{"compound": "BiMg2O4(311) surface", "space_group": "Fd-3m", "method": "r2SCAN", "ionization energy [eV]": 4.75}
{"compound": "galenobismutite (PbBi2S4)", "system": "(100) facet", "method": "r2SCAN+rVV10", "ionization energy [eV]": 5.33}
{"compound": "CaBi4O8(10-1) surface", "space_group": "P-1", "method": "r2SCAN", "ionization energy [eV]": 4.50}
{"compound": "Rb4ThO4", "space_group": "C2/m", "system": "(001) surface", "method": "r2SCAN", "ionization energy [eV]": 1.52}
{"compound": "ilmenite-type MnSnO3(0001) surface", "space_group": "R-3", "method": "r2SCAN", "ionization energy [eV]": 4.54}
{"compound": "CsNiAsO4(0001) surface", "space_group": "R-3", "method": "r2SCAN", "ionization energy [eV]": 3.17}
{"compound": "KMgAs(001) surface", "space_group": "P4/nmm", "method": "r2SCAN+rVV10", "ionization energy [eV]": 2.13}
{"compound": "NaCu2NbS4(010) surface", "space_group": "Ama2", "method": "r2SCAN+rVV10", "ionization energy [eV]": 5.21}